{"formula": "the gas-phase dissociative ionization e⁻ + Si2H5(NiPr2) → SiH3SiH2N(CH(CH3)2)CHCH3⁺ + CH3 + 2 e⁻", "case": "parent molecule: (diisopropylamino)disilane", "xc": "ωB97M-V//ωB97X-D3(BJ)", "remark": "not checked against measurements", "Eth (thermochemical, 0 K) [eV]": 8.45}
{"formula": "antipolar orthorhombic (Pbca) ZrO₂ doped with 6.25 cat.% Si", "case": "zero pressure, one Zr₃₀Si₂O₆₄ SQS", "xc": "HSE06 on r2SCAN+rVV10 geometries", "remark": "not checked against measurements", "shift of the highest occupied level from its position in the polar Pca2_1 phase, using anion alignment [eV]": 0.08, "CBO with respect to the polar Pca21 phase, aligned at the anions [eV]": -0.26}
{"formula": "low-density a-InGaZnO₄ (ρ = 5.24 g/cm³)", "case": "10 O atoms (those within 4 Å of the defect) at an O vacancy holding one H (charge +1; as H on metal; the missing O was bonded to 1 In and 2 Zn; nearest metals In at 1.9 Å, Zn at 2.2 Å, Zn at 2.3 Å, Zn at 3.3 Å and In at 4.1 Å)", "xc": "r2SCAN", "remark": "not checked against measurements; a learned potential made the glass; includes a lasting rearrangement of the glass; without the cell's charged background, about 0.2 eV higher per unit of positive charge", "mean initial-state O 1s core-level shift (CLS) in binding energy vs. the same atoms without the defect [eV]": 0.16}
{"formula": "thermal ALD of Rh on Rh(111) from Rh(C2H4)2Cp, then HCHO", "case": "doses: 10 Pa for 2 s then 100 Pa for 10 s, with 5 s purges", "xc": "a mean-field microkinetic model on r2SCAN+rVV10//rev-vdW-DF2 (worse than guessing on published processes)", "remark": "this model missed its lab check; the model has no sink for the precursor's carbon, so any that stays limits growth; the slab's lower magnetic state isn't used; no growth of Rh, with solid C favoured; that may be false, as this functional puts deposition too far uphill; not yet steady", "net number of Rh atoms deposited per unit area per cycle at 200 °C [atoms/nm²]": 0.0066}